When the reaction Hf(NMe2)4 → C8H23HfN4* + H* (by C-H scission; Hf(NMe2)4 = tetrakis(dimethylamido)hafnium) at a full inhibitor layer of CF3COOH (bound by CF3COOH → C2OF3* + O* + ½ H2; 3.4 per nm²) on bare W(110) (1.48 nm² cell) is calculated with optB88-vdW//r²SCAN+rVV10 (remark: not checked against measurements; from a constrained structure, not a true saddle), the energy of the transition state with respect to the separated reactants is -1.74 eV and the ΔE‡ shift of the TS level by the inhibitor (inhibited − uninhibited, best site on each) is 1.19 eV.
When the reaction O-H* + Hf(NMe2)4 → O-Hf(NMe2)3* + HNMe2 (Hf(NMe2)4 = tetrakis(dimethylamido)hafnium) at a full inhibitor layer of methanesulfonic acid (bound by MeSO3H + OH* → CH3SO3* + H2O; 3.4 per nm²), less one molecule per cell, on a-SiO$_2$ slab with 4.1 surface OH per nm² (1.45 nm² supercell) is calculated with HSE06-D3(BJ)//r²SCAN+rVV10 (remark: not checked against measurements; an unconfirmed saddle; one patch of a glass that a learned potential made; the slab has a lower form), the energy of the transition state with respect to the separated reactants is -0.76 eV and the activation barrier relative to the adsorbed state is 0.07 eV.